First-principles data

At the DFT (PBEsol) level, ordered Sc₀.₆In₀.₄N (Immm) (-1.5% biaxial strain parallel to (100)) shows a lowest optical phonon at the zone centre (negative if imaginary) of 113.5 cm⁻¹.